Q: What does CAM-B3LYP give for AgTl4AlSe8 (P-42m)?
A: The calculated direct band gap is 3.090 eV.

Q: What does rMS-RPBEl give for Ag₂AsBa₂Sn (P-6m2)?
A: The calculated E_gap is 0.00 eV.

Task: estimate the PBEsol result for CN₅Ta₆ (P-31m).
Answer: bulk modulus B_0 360 GPa

Task: estimate the r2SCAN result for inverse Heusler Mn2RuSn (F-43m) (-1% biaxial strain in the (111) plane) (remark: without LO-TO splitting).
Answer: top zone-centre optical mode 248 cm⁻¹